* Ta(110) with 0.8 Cl/nm² on the terrace, etch step *TaOCl2 + *Cl → TaOCl3(g) (the Ta is an adatom, and takes Cl from the terrace), surface area of 1.23 nm² per cell: transition-state theory on RPBE//r²SCAN+rVV10 (remark: not checked against measurements; a higher saddle may lie on the way; the products lie above the transition state) lg(k/s⁻¹) for passage over the barrier at 25 °C 1.4, lg(k/s⁻¹) for passage over the barrier at 250 °C 6.3, lg(k/s⁻¹) for passage over the barrier at 600 °C 8.9
* bare Mo(110), band of the symmetric C-H stretch of CH3 bonded to three Mo (one mode per cell) at the reacting site before the step Me* → CH2* + H* (earlier: Me is adsorbed alone), 1.1 nm² cell: r²SCAN+rVV10 (remark: such values missed their lab check in r2SCAN+rVV10) band position (harmonic approximation) 2734 cm^-1, anharmonic frequency (Morse estimate) 2580 cm^-1, harmonic frequency of the deuterated isotopologue (D replacing H) 1971 cm^-1
* wurtzite GaN, Li dopant on a Ga site neighboring a Si dopant on a Ga site (LiGa–SiGa), charge +1, spin 1, about C1 symmetry, nucleus: N with 3 Ga at 1.94 to 1.95 Å and 1 Li at 2.31 Å, with the most spin, mean of 2 alike: r²SCAN on HSE06 geometries ¹⁴N nuclear quadrupole coupling constant 3.25 MHz, spin-up minus spin-down electron count in the atom's Voronoi cell 0.655 electrons
* Ruddlesden-Popper Ca4Zr3O10, (001) film at -2% biaxial strain, space group P21/c, the ideal Ruddlesden-Popper cell's axes a ≤ b, single domain at 0 K and fixed strain: r²SCAN+rVV10 with PBEsol's Born charges and ε∞ (remark: not checked against measurements; the Ruddlesden-Popper cell can't hold tilts that may lower it) average static permittivity ⟨εs⟩ 28.4, static dielectric constant perpendicular to the film 33.7, static dielectric tensor component εaa 25.8, b-axis static dielectric constant 25.8, static dielectric constant along c 33.7
* monolayer WS₂ with an adsorbed Nb_2 cluster, lowest-energy geometry found, no chemical reaction with the support: HSE06+D3(BJ)//r²SCAN+rVV10 (remark: the same calculation in r2SCAN+rVV10 missed its lab check) Eb = (E_slab + n E_atom − E_cluster/slab)/n 3.28 eV
* surface-fluorinated (-111)-oriented monoclinic HfO₂ (fluorine areal density 18.3 nm⁻²), Cl atom (bonded to Zr; one of 3 alike) of intact adsorbed ZrCl4, areal coverage of 0.76 per square nanometer: r²SCAN+rVV10 (remark: the surface is metastable, as it has a lower form; partly dissociated, with a bond stretched by over 18%) d(Cl–Zr) 2.32 Å, height along the surface normal, measured from the adsorbate-free slab's topmost heavy atom 3.1 Å
* Ga on Mo's site in free-standing monolayer 2H-MoTe2: r²SCAN+rVV10 + spin-orbit coupling (remark: such values missed their lab check) (+/0) level relative to the valence band maximum -0.10 eV, (+/0) level's depth below the conduction band minimum 1.14 eV, vacuum-referenced (+1/0) charge transition level -5.05 eV, (0/-) level relative to the valence band maximum 0.57 eV, (0/-) level's depth below the conduction band minimum 0.46 eV, vacuum-referenced (0/-1) charge transition level -4.37 eV
* MgZnSe2 in P-4m2, interstitial K, an ordered alloy: DD-RSH-CAM nearest-neighbor K-Mg distance (charge state +1) 2.79 Å, nearest-neighbor K-Se distance (charge state 0) 2.87 Å
* α-Al₂O₃, N dopant on an O site neighboring a Zr dopant on an Al site (NO–ZrAl), charge +1, spin 1/2, about C1 symmetry, nucleus: N with 3 Al at 1.91 to 2.05 Å and 1 Zr at 2.18 Å, part of the defect and with the most spin: HSE06 PAW-sphere p spin population of the atom 0.524 electrons
* the reaction Zr(CH3CH(CH2)CH3)CpCl2* → ZrCpCl2* + CH3CH(CH2)CH3* on Al-terminated D023-ZrAl3(110): rev-vdW-DF2 (remark: this method missed its lab check; the barrier may be too low, as DFT didn't follow the whole path) intrinsic activation energy of the surface step, from the adsorbed reactant 0.11 eV
* VN in No. 187, Fe diffusing by the vacancy mechanism, substituting for V, as a complex with a vacant V site: optB86b-vdW on r²SCAN geometries magnetic moment of Fe at the transition state 1.97 Bohr magnetons
* Ru at the coincidence interface of Rh(111) with Ta-terminated WC-type TaN(0001), most stable site, one solute atom per 1.00 nm², matched at 16:13 surface cells, rotated by 13.9°, TaN strained by 1.5% and 1.5%: r²SCAN (remark: an idealized interface, with no sites tried inside the TaN) minimum Ru-Rh distance from the solute 2.64 Å, net Bader charge of the Ru solute 0.22 e, μ_Hirshfeld(Ru solute) 0.00 Bohr magnetons, atomic volume of the Ru solute (Voronoi) 13.7 Å³
* clean Ge(100)-p(2×2) surface with asymmetric dimers, C atom (in C2H6N; bonded to 3 H and N; one of 2 alike) of the adsorbed product of the step Ta(NMe2)5 → Ta(NMe2)4* + NMe2*, areal coverage of 0.78 per square nanometer: PBEsol ΔSCF on r²SCAN+rVV10 geometries (remark: its lab check passed, but had no case like this; the product may have lower forms) C 1s binding energy (referenced to the vacuum level of the adsorbate-free surface, calibrated to one measured line) 290.27 eV
* reaction Si₂H₆* + I* → SiH₃SiH₂* + HI* on Si-terminated Mo₃Si(110) precovered with 5.9 I per nm², in-plane cell area 1.35 nm²: optB88-vdW//rev-vdW-DF2 (remark: not checked against measurements; it may split as it lands) energy change of the surface reaction, each species adsorbed on its own 0.29 eV
* intermediate of the gas-phase addition Mo((CH3)3CN)2Cl2 + BH3 → MoH(BH2NC(CH3)3)((CH3)3CN)Cl2, singlet, with both the reactant and the product bonds: ωB97M-V//ωB97X-D3(BJ) (remark: not checked against measurements) H_rel (298 K, separated reactants as zero) -123.9 kJ/mol
* MoS₂ monolayer with an F adatom density of 8.6 nm⁻², surface area of 1.40 nm² per cell: r²SCAN+rVV10 (remark: a rebuilt layer, which a real surface needn't reach) average length of the intact S–Mo back bonds before surface modification (lifted surface S bonded to 1 added F) 2.403 Å, mean intact S–Mo back-bond length after modification for a raised surface S atom bound to 1 added F 2.328 Å
* Y-for-Ta substitution in amorphous Ru₃₇Ta₃₇N₂₆, site average: RPBE on r²SCAN geometries (remark: not checked against measurements; a learned potential made the glass; only 2 sites gave a value; sites were chosen for an easy hop of the host's atom) migration energy for exchange with a neighbouring Ta vacancy 0.42 eV
* N_O + H near the interface of amorphous Al₂O₃ on amorphous InGa₃Zn₂O₈, 6.3 Å deep in a-InGa₃Zn₂O₈, measured from interface 1: HSE06 (remark: one site in one model; one charge is only metastable; the passivant doesn't stay bonded at the defect; includes a wider rearrangement of the stack; an unsure charge correction; this method missed its lab check) (+4/+3) charge transition level above the a-InGa₃Zn₂O₈ VBM 4.51 eV
* 4H-SiC in P63mc, B on C's site next to Sc on Si's site, in its lowest form at each charge: r²SCAN (remark: the pair may not be bound; not checked against measurements) lowest diagonal component of the elastic dipole tensor in its principal axes, for charge state -2 and a Fermi level at the valence band edge (positive if it swells the crystal) 17.2 eV, elastic dipole tensor, middle principal component, q = -2, EF at VBM, positive if the defect expands the lattice 22.4 eV, largest principal elastic dipole component, q = -2, Fermi level referenced to and set at the VBM (positive sign for lattice dilation) 22.4 eV
* amorphous In-Ga-O with In:Ga = 1:2, O atom (bonded to 2 In and 1 Ga; 3.34 Å from the defect) at an O vacancy (charge +2; the missing O was bonded to 3 Ga; nearest metals Ga at 1.9 Å, Ga at 2.2 Å, Ga at 2.6 Å, In at 2.8 Å and Ga at 3.1 Å): r²SCAN (remark: such values missed their lab check; a learned potential made the glass; includes a lasting rearrangement of the glass) ¹⁷O NMR quadrupolar coupling parameter C_Q 4.48 MHz, quadrupolar asymmetry parameter ηQ 0.44
* AuAl₂ in No. 225, fluorite phase, (001)[110] shear deformation with the remaining strain components free to relax: r²SCAN stiffness of the softest long-wavelength acoustic mode at a shear strain of 7% 18.9 GPa, stiffness of the softest long-wavelength acoustic mode at a shear strain of 10.5% 13.0 GPa
* amorphous oxide with a metal composition of In:Ga:Zn = 1:3:2, O atom (of a hydroxyl; neighbours Zn at 1.91 Å (which has 4 O), Zn at 2.01 Å (4 O), Zn at 2.09 Å (5 O); H at 0.993 Å; 0.99 Å from the defect) at interstitial H (charge +1; as a hydroxyl; nearest metals Ga at 2.3 Å, Zn at 2.4 Å, Zn at 2.4 Å, Ga at 2.7 Å and Zn at 2.7 Å), spectrum broadened by 1 eV, photon energies calibrated using the experimental ZnO peak: LAK with a full core hole on r²SCAN geometries (remark: not checked against measurements; a learned potential made the glass) peak absorption cross section at the oxygen K edge (1st peak out of 2) 1.26 Mb, O K-edge XAS peak cross-section (peak 2 of 2) 0.34 Mb
* atomic Cl adsorbed on Si-terminated MnP-type RhSi(011) (axes b < a < c) precovered with 4.4 CH2CHCH2 per nm², 1.58 nm² cell: rev-vdW-DF2 (remark: the layer rearranges into a higher form than its reference, and a lower one may exist) shortest interfacial Cl–Si bond, adsorbate Cl to surface Si 2.15 Å
* an O dangling bond (backed by two Al) near the interface of amorphous Al2O3 on monolayer MoS2, 1.2 Å into the amorphous Al2O3 from interface 1, total charge 0, reaction: O-H → bare O + H on a nearby anion: HISS (remark: one path at one site in one model; the end is hardly a minimum; not checked against measurements) barrier height for the reverse reaction 0.05 eV, reaction energy 0.12 eV